Calculated properties

[r2SCAN] S24 Ti13 (#2): Ti–S nearest-neighbor distance = 2.36 Å
[r2SCAN] Cu2 In3 La3 Rh1 (#189): Rh–In nearest-neighbor distance = 2.85 Å, Cu–In nearest-neighbor distance = 2.88 Å, La–Rh nearest-neighbor distance = 3.05 Å
[r2SCAN] Cu1 Nb1 P2 (#62): Cu–P nearest-neighbor distance = 2.37 Å, Nb–P nearest-neighbor distance = 2.53 Å
[r2SCAN] Au3 Fe1 Pd2 (#2): first-neighbor distance r(Fe–Fe) = 2.67 Å, Fe–Pd nearest-neighbor distance = 2.69 Å, Fe–Au nearest-neighbor distance = 2.75 Å, Pd–Au nearest-neighbor distance = 2.76 Å
[r2SCAN] La2OsRhAs2O2 (P-4m2): La–O nearest-neighbor distance = 2.38 Å, Os–As nearest-neighbor distance = 2.44 Å, Rh–As nearest-neighbor distance = 2.44 Å
[r2SCAN] Co1 La8 Pt2 Ru1 (#10): La–Co nearest-neighbor distance = 2.75 Å, La–Ru nearest-neighbor distance = 2.82 Å, La–Pt nearest-neighbor distance = 2.88 Å
[r2SCAN] As4 Hf1 Ni2 Pd2 Ti1 Zr1 (#6): Ni–As nearest-neighbor distance = 2.35 Å, Pd–As nearest-neighbor distance = 2.47 Å, Zr–As nearest-neighbor distance = 2.60 Å, Ti–As nearest-neighbor distance = 2.64 Å, Hf–As nearest-neighbor distance = 2.68 Å
[r2SCAN+rVV10] C21H14N2O (P21): H–N nearest-neighbor distance = 1.02 Å, C–H nearest-neighbor distance = 1.08 Å, C–O nearest-neighbor distance = 1.24 Å, first-neighbor distance r(C–C) = 1.37 Å